Ag4Cl3Br (I-42m), ε_[001] = +0.75%, uniaxial / DFT-PBEsol (remark: without LO-TO splitting) / top zone-centre optical mode 203 cm^-1
Ti3Se2S4 (C2/m), at 2 GPa / rVV10 (remark: without LO-TO splitting) / top zone-centre optical mode 350 cm^-1
Hf4CO (P2/m) / HSEsol (remark: without LO-TO splitting) / top zone-centre optical mode 611 cm^-1
Hg4S3Te (Cm) / PET-OMat-S (machine-learned potential) (remark: without LO-TO splitting) / top zone-centre optical mode 245 cm^-1